First-principles data

monoclinic BaCuSbSe₃ [P2₁/m], (010) facet, 4.1 Å thick layer | DFT (PBEsol) | electron affinity: 3.0 eV